First-principles data

We ran PBEsol on a Mo$_2$Si$_6$W(0 0 1) slab (space group C222, orthorhombic) (19.7 Å slab) and found that its mean distance to the nearest neighbour is 2.519 Å, its distance between the film's outermost nuclei is 17.62 Å and its shortest distance between two atoms is 2.429 Å.